Computed values

The (101) surface plane of strontium aluminum oxide Sr$_{3}$Al$_{2}$O$_{6}$ (space group #139) (film 7.4 angstroms in thickness) was studied in r2SCAN+D4, where its calculated E$_{g}$ (direct) equals 3.616 eV. As measured, bulk Sr3Al2O6 (Pa-3) has a band gap of 6.3 eV.

the GeTe$_{2}$ (110) surface (space group #122) (film 10.3 angstroms in thickness) was studied in HSE12, where its calculated E$_{g}$ (direct) equals 1.170 eV.

Within HISS, a film, in (110) orientation, of Al$_{2}$SbBi (thickness of about 9 Å, with substitution of the outermost Bi by As) is found to have a calculated E$_{g}$ (direct) of 1.745 eV.

Within HSE12s, the (100) surface of CaCu2GeSe4 (space group I-42m) (12.2 Å film) is found to have a calculated E$_{g}$ (direct) of 2.036 eV.

Within DFT-HSE06, the potassium silver telluride KAg$_{3}$Te$_{2}$ (space group #12) is found to have a calculated E$_{g}$ (direct) of 1.038 eV.

Within HSE06+D3(BJ), a 2D slab of Ga$_{6}$Te$_{4}$SeS (space group #8) (thickness 1 layer) is found to have a calculated E$_{g}$ (direct) of 2.347 eV and a m$_{h}$* (harmonic average over directions) of 0.506 m_e.

Within DFT (LDA), the (100) surface of In4GaAs4Sb (space group I-4m2) (8.6 Å film) is found to have a calculated E$_{g}$ (direct) of 0.587 eV.

Within DFT-HSE06, the (101) surface of BaSr2Sc2O6 (space group I4/mmm) (12.0 Å film) is found to have a calculated E$_{g}$ (direct) of 3.982 eV.